Computed values

4H-SiC, Si vacancy defect, 4H polytype, charge -2, spin 1, on the quasi-cubic site of Si, about Cs symmetry, nucleus: Si with 4 C at 1.82 to 1.90 Å, 3.69 Å from the atom with the most spin, mean of 2 alike
functional: HSE06
remark: not fully relaxed; the isotropic part lacks core polarization
²⁹Si isotropic hf coupling (A<sub>xx</sub> + A<sub>yy</sub> + A<sub>zz</sub>)/3: 13.0 MHz
²⁹Si anisotropic HFCC A<sub>aniso</sub> (A∥ = A<sub>iso</sub> + 2A_aniso): 0.18 MHz

clean RuAl(110) surface, surface Ru atom (bonded to 6 Al and 4 Ru, and to Ta and Cl of the adsorbate; 0.1 Å above the adsorbate-free surface's top heavy atom; one of 2 alike) beside reacted TaCl5 (split into Cl4Ta (on Al and Ru) and Cl (on Al and Ru)), areal coverage of 1.00 per square nanometer
functional: r2SCAN ΔSCF on r2SCAN+rVV10 geometries
remark: its lab check passed, but had no case like this; other products may be lower
Ru 3d5/2 CLS relative to the substrate component: 0.54 eV
initial-state contribution to the substrate-referenced ruthenium 3d5/2 binding-energy shift: 0.51 eV
final-state term of ΔE<sub>B</sub>(Ru 3d5/2) relative to the substrate peak: 0.03 eV

conversion of adsorbed TaBr<sub>5</sub> and adsorbed AlI<sub>2</sub> into adsorbed TaBr<sub>4</sub> and adsorbed AlBrI<sub>2</sub> on Al-terminated Al<sub>3</sub>Ta(110)
functional: rev-vdW-DF2
remark: this method puts whole depositions too far uphill
energy change of the surface reaction, each species adsorbed on its own: -1.53 eV

(101) symmetric tilt grain boundary about the [010] axis in θ-CuAl<sub>2</sub>, with S replacing Cu, segregant areal density 1.08 nm^-2
functional: r2SCAN + Landauer transport
remark: this method missed its lab check on pure metals' clean boundaries; a lower structure of the clean boundary exists; may not be converged
change in specific resistance relative to the clean grain boundary: 0.129 fΩ m²
resistance-area product: 0.797 fΩ m²
average probability of electron reflection: 43.8 %
Landauer–Büttiker conductance per unit area: 0.5493 ×10¹⁵ S/m²

Al (space group Fm-3m), interstitial N (N<sub>i</sub>) diffusion, NH<sub>3</sub> and H<sub>2</sub> partial pressures of 1 bar each, dilute-solution approximation, compound formation neglected
functional: r2SCAN + harmonic transition-state theory
remark: this method missed its lab check on diffusivities; beyond the dilute limit, so only a formal value
log10 P (permeability in atoms/m/s, T = 100 °C): 12.1
log10 P (permeability in atoms/m/s, T = 400 °C): 17.6
log10 P (permeability in atoms/m/s, T = 800 °C): 20.3

wz-GaN with a cation-site B concentration of 2.08%, zero external stress, single Ga<sub>47</sub>BN<sub>48</sub> SQS cell, lowest-lying free (unconstrained) switching path found, 48-f.u. cell
functional: r2SCAN
remark: not checked against measurements
energy barrier for polarization reversal: 113.8 meV per formula unit

low-density a-InGaZnO<sub>4</sub> (ρ = 4.75 g/cm³), O atom (bonded to 3 In and 1 Zn; 3.77 Å from the defect) at interstitial H (charge -1; as H on metal; nearest metals In at 1.9 Å, In at 2.1 Å, In at 2.8 Å, In at 2.8 Å and Zn at 2.9 Å)
functional: LAK on r2SCAN geometries
remark: such values missed their lab check; a learned potential made the glass; the structure isn't a minimum in HSE06; usually not the lowest form at this charge
C_Q(¹⁷O): 1.43 MHz

amorphous 3:1:1 indium-gallium-zinc oxide, O atom (bonded to 2 In and 1 Zn at 1.97 to 2.07 Å), sample 2, generated by quenching, no defect introduced
functional: r2SCAN with semicore states
remark: such values missed their lab check; a learned potential made the glass
C_Q(¹⁷O): 4.29 MHz